DFT results

PBE+D3 gives Sn2GeSi2CN8 (space group Pm, monoclinic) (remark: doubtful: it includes the strain energy of another functional's geometry) a mixing energy relative to Sn2GeSi3N8 and Sn2GeC3N8 in the Pm structure of -0.280 meV/atom.